According to HSE06, the (0 1 1) surface plane of monoclinic BaMnP<sub>2</sub>O<sub>7</sub> (P2<sub>1</sub>/c, no. 14) (outermost layer Ba, subsurface O, Mn and O, from the bulk band edges) has a CBM depth below vacuum of 0.28 eV.
At the r²SCAN with HSE06 band edges level, the Si<sub>Ga</sub> defect in orthorhombic Ba<sub>2</sub>InGaO<sub>5</sub> (Imma, no. 74) (in the growth that favours it most) shows an energy of formation for net charge +1 with the electron chemical potential at the VBM of -1.44 eV and an energy of formation for net charge 0 with the electron chemical potential at the VBM of 1.45 eV.